transition-state theory on optB88-vdW//r2SCAN+rVV10 run on amorphous SiO2 with 4.1 OH/nm², reaction O-H* + Hf(MeCp)2Me(OMe) → O-Hf(MeCp)2(OMe)* + CH4 (Hf(MeCp)2Me(OMe) = methoxo(methyl)bis(methylcyclopentadienyl)hafnium) at a full inhibitor layer of (dimethylamino)trimethylsilane (bound by SiMe3(NMe2) + H* → SiC3H9* + C2H7N; 2.8 per nm²), less one molecule per cell,, 1.45 nm² supercell, gas pressure 10 Pa (remark: not checked against measurements; one patch of a glass that a learned potential made; the slab has a lower form; with estimated vibrations) finished: decadic logarithm of the rate coefficient in s⁻¹ for reaction out of the adsorbed state at 250 °C = -1.9
transition-state theory on r2SCAN+rVV10 run on dimerized Si(100)-(2×1) surface saturated with one H atom per dimer atom, reaction Si-H* + SiCl4 → Si-SiCl3* + HCl, 1.18 nm² supercell, gas pressure 10 Pa (remark: this method missed its lab check on sticking probabilities; an upper limit; other bonds change too; with estimated vibrations) finished: log10 of the forward prefactor in s⁻¹ at 250 °C, with the adsorbed state as the initial state = 12.0, decadic logarithm of the rate coefficient in s⁻¹ for reaction out of the adsorbed state at 250 °C = -6.9
a collision-limit estimate on r2SCAN-D4//PBE0-D3(BJ) run on gas-phase reaction [Sb(OH)3]2 → 2 Sb(OH)3 (remark: not checked against measurements) finished: common logarithm of an upper bound on the high-pressure-limit rate constant in s⁻¹ at 200 °C = 12.9
ωB97X-D3(BJ) run on gaseous MoSF2⁺, doublet, cation of: difluorosulfidomolybdenum finished: q_Hirshfeld(Mo) = 1.10 e, q_Hirshfeld(S) = 0.16 e, net charge on each F atom from Hirshfeld population analysis = -0.13 e, Hirshfeld spin population ρ_spin(Mo) = 1.05, Hirshfeld spin population ρ_spin(S) = -0.10, Hirshfeld spin population ρ_spin of each F = 0.03
r2SCAN+rVV10 run on fluorinated (111) surface of cubic bixbyite In2O3, 10.1 F atoms/nm², etch step *InF4 + *O + HF(g) + HF(g) → *InF4-F + *O-H + HF(g) (HF splitting its H-F bond over InF4 and O, with a second HF as the proton's relay), in-plane supercell area: 1.78 nm2 (remark: not checked against measurements; a barrierless path may exist; a higher saddle may lie on the way; other bonds change too; the saddle covers only a later part of the step; the saddle may be that of another motion; the surface has many forms, and lower ones may exist) finished: intrinsic activation energy (relative to the adsorbed reactant) = 0.65 eV, highest overall barrier between any state and a later state, with the desorption step counted = 1.25 eV
optB86b-vdW run on monolayer α-In2Se3 (tetrahedral side down) atop monolayer α-In2Se3 (tetrahedral side up) in the AcBbA BcCaB arrangement, anion sites in capitals, lowest plane first, at a biaxial strain of -1% (remark: not checked against measurements; a layer's own planes slip at some shifts, so it may keep its form only by symmetry) finished: dipole potential step (upper vacuum relative to lower vacuum) = -13.8 mV, interlayer shear phonon frequency with the layers treated as rigid = 11.8 cm⁻¹, interlayer breathing frequency ω_LB in the rigid-layer model = 21.1 cm⁻¹, electrostatic potential offset Δφ of the upper layer relative to the lower (averaged over atomic positions) = -14.1 mV
r2SCAN+rVV10//rev-vdW-DF2 run on MoNCl3* → MoCl3* + N* on the Mo/N-terminated β-Mo2N(001) surface (remark: this method puts whole depositions too far uphill) finished: reaction energy with each species adsorbed separately = 0.53 eV
PBE0-D3(BJ)//ωB97X-D3(BJ) run on gas-phase reaction e + Ru(CO)3(PH3) → PH3⁺ + Ru(CO)3 + 2e (remark: not checked against measurements) finished: thermodynamic threshold energy at 0 K = 11.34 eV
PBE0-D3(BJ)//ωB97X-D3(BJ) run on gas-phase dissociative ionization e⁻ + Ta(O)Me2 → TaMe2⁺ + O + 2 e⁻ (remark: not checked against measurements) finished: thermodynamic threshold energy at 0 K = 14.66 eV
transition-state theory on r2SCAN+rVV10 run on amorphous phase of Si4O5N2, reaction Si-O + H2O → Si-OH + H-O of one molecule with one Si-O bond, one representative site, d(Si–O) = 1.62 Å, ∠Si–O–Si = 128°, attacked Si bound to 4 O, leaving O to 2 Si (remark: not checked against measurements; a learned potential made the glass; the highest of 2 saddles; no tunnelling or back reaction) finished: decadic logarithm of the kinetic prefactor in s⁻¹ with the zero-point vibrational term at 25 °C = 13.9, log10 rate coefficient (s⁻¹, molecule already at the bond, 400 °C) = -2.8, base-10 logarithm of the per-bond reaction rate in s⁻¹ under equilibrium with the gas phase (p = 1 bar, T = 400 °C) = -7.2, decadic logarithm of the kinetic prefactor in s⁻¹ with the zero-point vibrational term at 400 °C = 12.9, log10 rate coefficient (s⁻¹, molecule already at the bond, 900 °C) = 3.6, base-10 logarithm of the per-bond reaction rate in s⁻¹ under equilibrium with the gas phase (p = 1 bar, T = 900 °C) = -2.0
r2SCAN+rVV10 run on amorphous HfAl2O5, reaction Hf-O + H2O → Hf-OH + H-O of one molecule with one Hf-O bond, at one 2.23 Å bond picked as typical, with the attacked Hf bonded to 5 O, and the leaving O to 1 Al and 2 Hf at angles of 100° and 140° to the bond (remark: a learned potential made the glass; other bonds change too; the molecule falls apart with no barrier) finished: ZPE-corrected minus uncorrected reaction energy (both measured from the free gas and the empty glass) = 0.14 eV
ωB97X-D3(BJ) run on gaseous SiH2ClBr⁺, doublet, cation of: bromochlorosilane finished: distance between the central Si atom and a coordinating H atom = 1.463 Å, R_Si–Cl = 2.054 Å, R_Si–Br = 2.283 Å, Br–Si–Cl interatomic angle = 81 degrees, Br–Si–H interatomic angle = 110 degrees, Cl–Si–H interatomic angle = 114 degrees
RPBE//rev-vdW-DF2 run on elementary step Al(CH3)Cl2* + * → Al(CH3)Cl* + Cl* on Cu(111) finished: intrinsic activation energy of the surface step, from the adsorbed reactant = 0.33 eV, TS energy vs. gas-phase reactant = 0.18 eV
r2SCAN-D4/SMD//B3LYP-D4 with 12 explicit outer waters run on the aqueous equilibrium [TiO(H2O)5]²⁺ + C4H6O6 ⇌ [TiO(C4H6O6)(H2O)4]²⁺ + H2O, ligand, in any protonation state: L-tartrate (remark: not checked against measurements, and ωB97M-V/SMD's mean absolute error on binding constants is 1.8 log units) finished: log K value for the reaction at 25 °C = 0.8
ωB97M-V//ωB97X-D3(BJ) run on gas-phase dissociation Ir(iPr-amd)(CO)⁺ → Ir(CO)⁺ + iPr-amd, iPr-amd: N,N'-diisopropylacetamidinato (remark: not checked against measurements) finished: dissociation energy (T = 0 K) = 5.45 eV
ωB97M-V//ωB97X-D3(BJ) run on gas-phase dissociation SiMe3(NCO)⁺ → SiMe3⁺ + NCO (remark: not checked against measurements) finished: dissociation energy (T = 0 K) = 1.81 eV
r2SCAN with semicore states run on melt-quenched amorphous InGaZnO4 (quench rate 3 K/ps), O atom (bonded to 3 In and 1 Zn at 2.01 to 2.18 Å), non-defective cell, melt-quench realization 1 (remark: such values missed their lab check; a learned potential made the glass) finished: ¹⁷O quadrupolar coupling constant C_Q = -2.27 MHz
RPBE//rev-vdW-DF2 run on the reaction NH2* → NH* + H* on Rh(111) finished: intrinsic activation energy of the surface step, from the adsorbed reactant = 1.01 eV
ωB97M-V/SMD//B3LYP-D4 with 12 explicit outer waters and a learned potential's vibrations run on aqueous conversion of [Cu(C3H6NO3)(H2O)2] (T-shaped, singlet, ligand bound by 1 amine N, protonated at alcohol O) to [Cu(C3H6NO3)(H2O)] (T-shaped, singlet, ligand bound by 1 amine N and 1 carboxyl O, protonated at alcohol O), balanced by liquid water; ligand, in any protonation state: L-serinate (remark: not checked against measurements; unsure by about 10 kJ/mol) finished: standard Gibbs energy change (ΔG°, 25 °C) = 10.0 kJ/mol
r2SCAN+rVV10 run on BuOH adsorbed on bare TiN(100), molecular adsorbate, areal density 0.86 nm⁻² (remark: this method missed its lab check) finished: E_ads (negative for stable adsorption) = -1.11 eV
DFT (r2SCAN) run on substitutional S on the Ru site at the Σ3 (111)[1-10] symmetric tilt grain boundary of CsCl-type RuAl, 1 solute atom per 0.62 nm² (remark: not checked against measurements) finished: impurity segregation energy at the most favourable site with respect to a substitutional lattice site in bulk RuAl (negative = exothermic) = -1.33 eV
DFT (r2SCAN) run on F at the coincidence interface of Cu(111) with Ta-terminated WC-type TaN(0001), most stable site, one solute atom per 0.66 nm², matched at 4:3 surface cells, rotated by 30°, TaN strained by -0.6% and -0.6% (remark: an idealized interface, with no sites tried inside the TaN; the two sides sheared, so it depends on the coverage) finished: distance between the fluorine solute and its closest tantalum neighbor = 2.03 Å, distance between the fluorine solute and its closest copper neighbor = 2.48 Å, Bader charge of solute F = -0.79 e, Voronoi volume V_V of solute F = 12.2 Å^3
HSE06 (partly with r2SCAN force constants) + T-matrix run on aluminium nitride, Al-site vanadium, neutral defect with 2 unpaired electrons (remark: not checked against measurements; leaves out scattering by the defect's spin or reorientation) finished: resonant frequency of phonon–defect scattering = 4.8 THz
scalar-relativistic r2SCAN run on neutral Mn atom interacting with a neutral Lu atom in vacuum, lowest potential curve found, separated-atom asymptote set to zero (remark: not checked against measurements) finished: potential energy of interaction with the atoms 2.2 Å apart = -0.823 eV
PBEsol ΔSCF on r2SCAN+rVV10 geometries run on pristine ruthenium (0001) substrate, surface Ru atom (bonded to 9 Ru, and to Sn of the adsorbate; level with the adsorbate-free surface's top heavy atom) beside reacted Sn(NMe2)4 (split into C6H18N3Sn (on Ru) and C2H6N (on Ru)), adsorbate coverage of 0.99 per nm² (remark: its lab check passed, but had no case like this; other products may be lower) finished: Ru 3d5/2 core-electron binding energy (CEBE) from E_F on a scale anchored to one measured line = 279.64 eV, ΔBE(Ru 3d5/2) vs. the substrate peak = -0.35 eV
PBE0-D3(BJ)//ωB97X-D3(BJ) run on reaction TaBr5(g) + SiH2Cl2(g) → Ta(SiHCl2)Br4(g) + HBr(g) (remark: not checked against measurements) finished: enthalpy of activation at 298 K (singlet pathway, from separated reactants) = 119.0 kJ/mol
ωB97X-D3(BJ) run on the gas-phase abstraction Ir(acac)(CO)2 + H → Ir(CH3C(O)CHC(CH2)O)(CO)2 + H2, acac: acetylacetonate finished: entropy change from separated reactants to the transition state on the doublet potential energy surface at 298 K and 1 bar = -89.3 J/(mol K), ΔZPE‡ (doublet, relative to separated reactants) = -6.5 kJ/mol
PBE0-D3(BJ) run on gaseous CH3CH(CH3)NHCCH finished: permanent electric dipole moment = 1.89 D, HOMO energy (E_HOMO) = -6.22 eV, calculated HOMO–LUMO energy gap = 5.98 eV, ZPE = 340.6 kJ/mol, absolute entropy at 298 K and standard pressure = 350 J/(mol K)
scalar-relativistic r2SCAN run on an isolated pair of neutral Se and Sn atoms, lowest electronic state found, positive if the Sn end is positive finished: dipole moment μ at an interatomic distance of 2.2 Å = 2.27 D
PBE0-D3(BJ)//ωB97X-D3(BJ) run on gas-phase dissociative ionization e⁻ + SiH2(OMe) → SiH(OMe) + H⁺ + 2 e⁻ (remark: not checked against measurements) finished: thermodynamic threshold energy at 0 K = 16.02 eV
DFT (r2SCAN) run on InAs (F-43m) with Si on 1.56% of the As sites (2.8×10²⁰ cm⁻³), periodic array of neutral dopants, at the undoped r2SCAN+rVV10 lattice, no spin-orbit coupling (remark: not checked against measurements) finished: E_F depth below E_V (undoped host in the RBA, same hole density p) = 0.115 eV, electronic density of states at E_F from the undoped band structure, held rigid with the same number of valence band holes = 3.7e+21 per eV per cm³
r2SCAN on r2SCAN+rVV10 geometries run on Mn_Ti–V_O defect complex at the 180° (100) domain wall in tetragonal PbTiO3, a and b fixed to the SrTiO3 lattice, charge state 0, defect pair at (0.5, 0.5, 0.5) and (0.5, 0, 0.5) in the nonpolar parent cell, wall area 65 Å² per pair, wall kept planar during motion (remark: not checked against measurements) finished: energy barrier for the DW to step through the point defect, easy direction of motion = 0.113 eV, E_b (wall step through the defect, harder direction) = 0.113 eV, highest overall energy barrier for domain-wall motion past the defect in the easier direction = 0.799 eV, overall energy barrier for the domain wall to pass the defect, harder direction = 0.800 eV, pristine-wall migration barrier for the same area of wall = 0.330 eV